Relaxed structures from a DFT study of these cases:
- triangular 15-atom Rh islands on the (111) surface of Rh (Fm-3m); unreconstructed, one layer high on the crystal's own sites, 6×6 cell, one bounded by A steps (square microfacets) and one by B steps (triangular microfacets)
- a triangular 15-atom Rh island on the (111) surface of Rh (Fm-3m); unreconstructed, one layer high on the crystal's own sites, 6×6 cell

They can include metastable forms, forms that only their symmetry keeps from distorting, and reference structures, such as a clean host or a free molecule. Many lattices were held, and may come from another functional.

A slab (159 Rh atoms), relaxed in PBEsol with the first 72 atoms held:
159
Lattice="16.0117 0 0 8.0059 13.8666 0 0 0 20.5" pbc="T T F"
Rh 0 0 5.482
Rh 2.669 0 5.482
Rh 5.337 0 5.482
Rh 8.006 0 5.482
Rh 10.674 0 5.482
Rh 13.343 0 5.482
Rh 1.334 2.311 5.482
Rh 4.003 2.311 5.482
Rh 6.672 2.311 5.482
Rh 9.34 2.311 5.482
Rh 12.009 2.311 5.482
Rh 14.677 2.311 5.482
Rh 2.669 4.622 5.482
Rh 5.337 4.622 5.482
Rh 8.006 4.622 5.482
Rh 10.674 4.622 5.482
Rh 13.343 4.622 5.482
Rh 16.012 4.622 5.482
Rh 4.003 6.933 5.482
Rh 6.672 6.933 5.482
Rh 9.34 6.933 5.482
Rh 12.009 6.933 5.482
Rh 14.677 6.933 5.482
Rh 17.346 6.933 5.482
Rh 5.337 9.244 5.482
Rh 8.006 9.244 5.482
Rh 10.674 9.244 5.482
Rh 13.343 9.244 5.482
Rh 16.012 9.244 5.482
Rh 18.68 9.244 5.482
Rh 6.672 11.555 5.482
Rh 9.34 11.555 5.482
Rh 12.009 11.555 5.482
Rh 14.677 11.555 5.482
Rh 17.346 11.555 5.482
Rh 20.015 11.555 5.482
Rh 1.334 0.77 7.661
Rh 4.003 0.77 7.661
Rh 6.672 0.77 7.661
Rh 9.34 0.77 7.661
Rh 12.009 0.77 7.661
Rh 14.677 0.77 7.661
Rh 2.669 3.081 7.661
Rh 5.337 3.081 7.661
Rh 8.006 3.081 7.661
Rh 10.674 3.081 7.661
Rh 13.343 3.081 7.661
Rh 16.012 3.081 7.661
Rh 4.003 5.393 7.661
Rh 6.672 5.393 7.661
Rh 9.34 5.393 7.661
Rh 12.009 5.393 7.661
Rh 14.677 5.393 7.661
Rh 17.346 5.393 7.661
Rh 5.337 7.704 7.661
Rh 8.006 7.704 7.661
Rh 10.674 7.704 7.661
Rh 13.343 7.704 7.661
Rh 16.012 7.704 7.661
Rh 18.68 7.704 7.661
Rh 6.672 10.015 7.661
Rh 9.34 10.015 7.661
Rh 12.009 10.015 7.661
Rh 14.677 10.015 7.661
Rh 17.346 10.015 7.661
Rh 20.015 10.015 7.661
Rh 8.006 12.326 7.661
Rh 10.674 12.326 7.661
Rh 13.343 12.326 7.661
Rh 16.012 12.326 7.661
Rh 18.68 12.326 7.661
Rh 21.349 12.326 7.661
Rh 2.67 1.542 9.831
Rh 5.336 1.542 9.831
Rh 8.005 1.542 9.817
Rh 10.672 1.545 9.816
Rh 13.345 1.545 9.816
Rh 16.013 1.542 9.817
Rh 4.003 3.85 9.831
Rh 6.661 3.846 9.829
Rh 9.336 3.844 9.81
Rh 12.009 3.84 9.808
Rh 14.682 3.844 9.81
Rh 17.357 3.846 9.829
Rh 5.338 6.161 9.817
Rh 7.997 6.163 9.81
Rh 10.669 6.16 9.804
Rh 13.349 6.16 9.804
Rh 16.021 6.163 9.81
Rh 18.68 6.161 9.817
Rh 6.675 8.47 9.816
Rh 9.33 8.48 9.808
Rh 12.009 8.481 9.804
Rh 14.688 8.48 9.808
Rh 17.343 8.47 9.816
Rh 20.015 8.476 9.819
Rh 8.011 10.785 9.816
Rh 10.67 10.793 9.81
Rh 13.348 10.793 9.81
Rh 16.007 10.785 9.816
Rh 18.678 10.784 9.809
Rh 21.351 10.784 9.809
Rh 9.342 13.097 9.817
Rh 12.009 13.109 9.829
Rh 14.676 13.097 9.817
Rh 17.348 13.095 9.819
Rh 20.015 13.098 9.809
Rh 22.682 13.095 9.819
Rh 0.01 0.006 11.942
Rh 7.996 0.006 11.942
Rh 10.69 0.021 11.946
Rh 13.328 0.021 11.946
Rh 8.005 4.622 11.947
Rh 10.675 4.619 11.945
Rh 13.342 4.619 11.945
Rh 16.012 4.622 11.947
Rh 4.003 6.921 11.942
Rh 9.338 6.936 11.945
Rh 12.009 6.933 11.939
Rh 14.68 6.936 11.945
Rh 5.363 9.247 11.946
Rh 10.671 9.245 11.945
Rh 13.347 9.245 11.945
Rh 18.654 9.247 11.946
Rh 6.682 11.532 11.946
Rh 17.335 11.532 11.946
Rh 12.009 11.556 11.947
Rh 20.015 11.555 11.931
Rh 4.003 2.311 12.009
Rh 6.667 2.337 12.019
Rh 9.344 2.345 12.019
Rh 12.009 2.343 12.034
Rh 14.673 2.345 12.019
Rh 17.351 2.337 12.019
Rh 5.357 4.605 12.019
Rh 18.66 4.605 12.019
Rh 6.703 6.92 12.019
Rh 17.314 6.92 12.019
Rh 8.033 9.229 12.034
Rh 15.984 9.229 12.034
Rh 9.368 11.535 12.019
Rh 14.65 11.535 12.019
Rh 10.699 13.858 12.019
Rh 13.318 13.858 12.019
Rh 1.247 0.72 14.009
Rh 6.759 0.72 14.009
Rh 9.362 0.703 14.038
Rh 14.656 0.703 14.038
Rh 4.003 5.493 14.009
Rh 5.29 7.756 14.038
Rh 18.728 7.756 14.038
Rh 7.937 12.341 14.038
Rh 16.081 12.341 14.038
Rh 12.009 0.684 14.063
Rh 20.015 10.04 14.089
Rh 6.597 10.058 14.063
Rh 17.421 10.058 14.063
Rh 18.702 12.313 14.089
Rh 21.327 12.313 14.089

A slab (159 Rh atoms), relaxed in PBEsol with the first 72 atoms held:
159
Lattice="16.0117 0 0 8.0059 13.8666 0 0 0 20.5" pbc="T T F"
Rh 0 0 5.482
Rh 2.669 0 5.482
Rh 5.337 0 5.482
Rh 8.006 0 5.482
Rh 10.674 0 5.482
Rh 13.343 0 5.482
Rh 1.334 2.311 5.482
Rh 4.003 2.311 5.482
Rh 6.672 2.311 5.482
Rh 9.34 2.311 5.482
Rh 12.009 2.311 5.482
Rh 14.677 2.311 5.482
Rh 2.669 4.622 5.482
Rh 5.337 4.622 5.482
Rh 8.006 4.622 5.482
Rh 10.674 4.622 5.482
Rh 13.343 4.622 5.482
Rh 16.012 4.622 5.482
Rh 4.003 6.933 5.482
Rh 6.672 6.933 5.482
Rh 9.34 6.933 5.482
Rh 12.009 6.933 5.482
Rh 14.677 6.933 5.482
Rh 17.346 6.933 5.482
Rh 5.337 9.244 5.482
Rh 8.006 9.244 5.482
Rh 10.674 9.244 5.482
Rh 13.343 9.244 5.482
Rh 16.012 9.244 5.482
Rh 18.68 9.244 5.482
Rh 6.672 11.555 5.482
Rh 9.34 11.555 5.482
Rh 12.009 11.555 5.482
Rh 14.677 11.555 5.482
Rh 17.346 11.555 5.482
Rh 20.015 11.555 5.482
Rh 1.334 0.77 7.661
Rh 4.003 0.77 7.661
Rh 6.672 0.77 7.661
Rh 9.34 0.77 7.661
Rh 12.009 0.77 7.661
Rh 14.677 0.77 7.661
Rh 2.669 3.081 7.661
Rh 5.337 3.081 7.661
Rh 8.006 3.081 7.661
Rh 10.674 3.081 7.661
Rh 13.343 3.081 7.661
Rh 16.012 3.081 7.661
Rh 4.003 5.393 7.661
Rh 6.672 5.393 7.661
Rh 9.34 5.393 7.661
Rh 12.009 5.393 7.661
Rh 14.677 5.393 7.661
Rh 17.346 5.393 7.661
Rh 5.337 7.704 7.661
Rh 8.006 7.704 7.661
Rh 10.674 7.704 7.661
Rh 13.343 7.704 7.661
Rh 16.012 7.704 7.661
Rh 18.68 7.704 7.661
Rh 6.672 10.015 7.661
Rh 9.34 10.015 7.661
Rh 12.009 10.015 7.661
Rh 14.677 10.015 7.661
Rh 17.346 10.015 7.661
Rh 20.015 10.015 7.661
Rh 8.006 12.326 7.661
Rh 10.674 12.326 7.661
Rh 13.343 12.326 7.661
Rh 16.012 12.326 7.661
Rh 18.68 12.326 7.661
Rh 21.349 12.326 7.661
Rh 2.674 1.544 9.812
Rh 5.336 1.544 9.817
Rh 8.007 1.544 9.817
Rh 10.67 1.544 9.812
Rh 13.339 1.542 9.82
Rh 16.016 1.542 9.82
Rh 4.006 3.849 9.817
Rh 9.338 3.849 9.817
Rh 11.999 3.848 9.826
Rh 14.677 3.847 9.813
Rh 17.356 3.848 9.826
Rh 6.672 3.852 9.837
Rh 5.341 6.162 9.817
Rh 8.002 6.162 9.817
Rh 10.67 6.16 9.813
Rh 13.34 6.16 9.802
Rh 16.014 6.16 9.802
Rh 18.685 6.16 9.813
Rh 6.672 8.468 9.812
Rh 9.332 8.467 9.826
Rh 12.005 8.473 9.802
Rh 14.677 8.474 9.804
Rh 17.35 8.473 9.802
Rh 20.023 8.467 9.826
Rh 8.005 10.78 9.82
Rh 10.67 10.788 9.813
Rh 13.342 10.789 9.802
Rh 16.013 10.789 9.802
Rh 18.685 10.788 9.813
Rh 21.35 10.78 9.82
Rh 9.344 13.099 9.82
Rh 12.011 13.106 9.826
Rh 14.677 13.101 9.813
Rh 17.344 13.106 9.826
Rh 20.011 13.099 9.82
Rh 22.683 13.096 9.836
Rh 6.672 2.298 11.948
Rh 5.326 4.629 11.948
Rh 8.017 4.629 11.948
Rh 14.677 6.931 11.945
Rh 13.341 9.245 11.945
Rh 16.013 9.245 11.945
Rh -0.002 -0.001 12.013
Rh 13.345 -0.001 12.013
Rh 3.999 2.309 11.959
Rh 9.344 2.309 11.959
Rh 12.052 2.347 12.008
Rh 14.677 2.313 11.975
Rh 17.303 2.347 12.008
Rh 13.353 4.636 11.956
Rh 16.002 4.636 11.956
Rh 10.715 4.665 12.008
Rh 18.64 4.665 12.008
Rh 6.672 6.938 11.959
Rh 9.397 6.947 12.008
Rh 12.032 6.946 11.954
Rh 17.323 6.946 11.954
Rh 19.957 6.947 12.008
Rh 10.692 9.245 11.956
Rh 18.663 9.245 11.956
Rh 8.059 9.264 12.008
Rh 21.296 9.264 12.008
Rh 12.016 11.54 11.956
Rh 14.677 11.529 11.954
Rh 17.338 11.54 11.956
Rh 6.672 11.557 12.013
Rh 9.342 11.555 11.975
Rh 20.013 11.555 11.975
Rh 10.684 13.811 12.008
Rh 13.36 13.81 12.008
Rh 15.995 13.81 12.008
Rh 18.671 13.811 12.008
Rh 1.465 0.846 14.021
Rh 4.038 0.838 14.047
Rh 9.305 0.838 14.047
Rh 11.878 0.846 14.021
Rh 2.744 3.078 14.047
Rh 10.599 3.078 14.047
Rh 5.378 7.64 14.047
Rh 7.965 7.64 14.047
Rh 6.672 9.864 14.021
Rh 6.672 0.86 14.065
Rh 5.367 3.098 14.101
Rh 7.977 3.098 14.101
Rh 4.08 5.348 14.065
Rh 9.263 5.348 14.065
Rh 6.672 5.359 14.101
